First-principles data

[r²SCAN+U shifted to the HSE06 gap] hexagonal BaCo(CO3)F2 [P63, no. 173]: direct absorption edge (α = 1 μm⁻¹) = 5.16 eV, calculated absorption onset relative to the band gap = 0.10 eV, direct absorption edge (α = 10 μm⁻¹) = 6.08 eV, direct optical absorption coefficient α at λ = 589 nm = 0.00 per μm, ideal solar conversion efficiency of a 0.5 micron thick PV cell without phonon-assisted absorption = 0.0 %
[r²SCAN+rVV10 shifted to the HSE06 gap] RbLi2InBr6 [R-3]: direct absorption edge (α = 1 μm⁻¹) = 4.19 eV, calculated absorption onset relative to the band gap = 0.05 eV, direct absorption edge (α = 10 μm⁻¹) = 4.41 eV, direct optical absorption coefficient α at λ = 589 nm = 0.00 per μm, ideal solar conversion efficiency of a 0.5 micron thick PV cell without phonon-assisted absorption = 0.0 %
[r²SCAN+rVV10 shifted to the HSE06 gap] triclinic C15H18N2O [P1, no. 1]: direct absorption edge (α = 1 μm⁻¹) = 4.92 eV, calculated absorption onset relative to the band gap = 0.34 eV, direct absorption edge (α = 10 μm⁻¹) = 5.41 eV, direct optical absorption coefficient α at λ = 589 nm = 0.00 per μm, ideal solar conversion efficiency of a 0.5 micron thick PV cell without phonon-assisted absorption = 0.0 %
[r²SCAN+U shifted to the HSE06 gap] monoclinic Na5Mo2F13 [C2/m, no. 12]: direct absorption edge (α = 1 μm⁻¹) = 4.42 eV, calculated absorption onset relative to the band gap = 0.45 eV, direct absorption edge (α = 10 μm⁻¹) = 7.18 eV, direct optical absorption coefficient α at λ = 589 nm = 0.00 per μm, ideal solar conversion efficiency of a 0.5 micron thick PV cell without phonon-assisted absorption = 0.0 %
[r²SCAN+rVV10 shifted to the HSE06 gap] monoclinic FrK4H5 [C2/m, no. 12]: direct absorption edge (α = 1 μm⁻¹) = 3.82 eV, calculated absorption onset relative to the band gap = 0.09 eV, direct absorption edge (α = 10 μm⁻¹) = 4.07 eV, direct optical absorption coefficient α at λ = 589 nm = 0.00 per μm, ideal solar conversion efficiency of a 0.5 micron thick PV cell without phonon-assisted absorption = 0.2 %
[r²SCAN+rVV10 shifted to the HSE06 gap] IO3 [P-1]: direct absorption edge (α = 1 μm⁻¹) = 3.53 eV, calculated absorption onset relative to the band gap = 0.06 eV, direct absorption edge (α = 10 μm⁻¹) = 3.75 eV, direct optical absorption coefficient α at λ = 589 nm = 0.00 per μm, ideal solar conversion efficiency of a 0.5 micron thick PV cell without phonon-assisted absorption = 1.1 %
[r²SCAN shifted to the HSE06 gap] trigonal AmTiSbO6 [P312, no. 149]: direct absorption edge (α = 1 μm⁻¹) = 3.17 eV, calculated absorption onset relative to the band gap = 0.09 eV, direct absorption edge (α = 10 μm⁻¹) = 3.28 eV, direct optical absorption coefficient α at λ = 589 nm = 0.00 per μm, ideal solar conversion efficiency of a 0.5 micron thick PV cell without phonon-assisted absorption = 2.3 %
[r²SCAN+rVV10 shifted to the HSE06 gap] triclinic C8H8AgF3N4O3S [P-1, no. 2]: direct absorption edge (α = 1 μm⁻¹) = 3.75 eV, calculated absorption onset relative to the band gap = 0.07 eV, direct absorption edge (α = 10 μm⁻¹) = 3.77 eV, direct optical absorption coefficient α at λ = 589 nm = 0.00 per μm, ideal solar conversion efficiency of a 0.5 micron thick PV cell without phonon-assisted absorption = 0.3 %